DD-PBE0 on HSE06 geometries predicts that the N_As–Ga_As complex in zinc blende GaAs (space group F-43m, No. 216) (charge +1, spin 1/2, about C1 symmetry, nucleus: As with 4 Ga at 2.44 to 2.46 Å, 4.06 Å from the atom with the most spin) (remark: rough, as it's sensitive to the k-mesh) has a CQ(⁷⁵As) of 7.57 MHz.